Computed values

Cl/Si0.5Ge0.5(100)-(2×1) at a coverage of one Cl on each dimer atom, etch step (*Si)2(*SiCl)GeCl + HCl(g) → (*Si)(*SiCl)GeCl2 + *SiH (HCl breaking the Ge-Si back bond), Ge site with initial bond lengths Ge-Cl 2.16 Å and Ge-Si 2.40, 2.41, 2.46 Å, breaking the 2.41 Å bond, 1.22 nm² cell; rev-vdW-DF2//r2SCAN+rVV10 (remark: not checked against measurements; one random arrangement of the alloy); E_ads of the reactant (negative if bound): -0.15 eV; relative energy of the product (separated reactants = 0): 0.24 eV
α-cristobalite SiO2(101) with 4.9 × 10¹⁴ F atoms per cm², ligand transfer F* + HfCl4 → Cl* + HfFCl3, which hands Cl to a top Si atom (originally bonded to 3 O and 1 F), surface unit cell of 1.63 nm²; rev-vdW-DF2//r2SCAN+rVV10 (remark: not checked against measurements); reactant adsorption energy before reaction (negative means binding): -0.31 eV; reaction energy ΔE = E(separated products) − E(separated reactants): 0.27 eV; reaction energy to the adsorbed products, referenced to the separated reactants, excluding desorption: -0.06 eV; E_des of the gaseous product: 0.33 eV
Si(100)-(2×1) passivated with one Cl per dimer atom (two per dimer), etch step (*Ge)2(*GeCl)SiCl + Cl(g) → (*Ge)(*GeCl)SiCl2 + *Ge• (Cl• breaking the Si-Ge back bond, from the Si side; Ge in place of three of the site's Si neighbours), surface unit cell of 1.18 nm²; r2SCAN+rVV10 (remark: not checked against measurements; without the halogen atom's spin-orbit coupling); reactant adsorption energy before reaction (negative means binding): -0.28 eV
clean (-111) facet of m-HfO2, ligand transfer O* + Hacnac → O-H* + acnac* (acnac = 4-iminopent-2-en-2-olate), which hands acnac to a top Hf atom (originally bonded to 6 O), surface unit cell of 1.31 nm²; ωB97M-V//r2SCAN+rVV10 (remark: not checked against measurements); reactant adsorption energy before reaction (negative means binding): -2.30 eV; energy of reaction, separated reactants to product: -2.47 eV; E_product − E_reactants, with the surface in its lowest-energy form found: -2.74 eV
hydrogen-terminated Ge(001)-2×1 surface, reaction AsH3(g) + H* → AsH2* + H2(g) (exchange with a surface group; the two bonds swap partners) at a surface Ge atom, surface cell area 2.56 nm²; r2SCAN+rVV10 (remark: not checked against measurements); reactant adsorption energy (negative if bound): -0.21 eV; net reaction energy including product desorption, from separated reactants to separated products: -0.51 eV; reaction energy to the adsorbed product state, referenced to the separated reactants, before desorption: -0.53 eV; product desorption energy: 0.02 eV
β-Si3N4(0001) with mixed NH2 (6.0 per nm²) and NH (6.0 per nm²) termination, reaction N-H* + SbCl3 → N-SbCl2* + HCl (first ligand exchange), surface cell area 1.50 nm²; rev-vdW-DF2//r2SCAN+rVV10 (remark: not checked against measurements); reactant adsorption energy (negative if bound): -1.18 eV; net reaction energy including product desorption, from separated reactants to separated products: 0.42 eV; reaction energy for the lowest-energy site found, between separated reactants and separated products: 0.26 eV
hydroxylated α-Al2O3(0001), with 15.3 bridging OH per nm², reaction O-H* + Al2Cl6 → O-Al2Cl5* + HCl (first ligand exchange), 1.37 nm² cell; RPBE//r2SCAN+rVV10 (remark: not checked against measurements; a bond of the adsorbed molecule has already changed); E_ads before reaction (negative = bound): -1.31 eV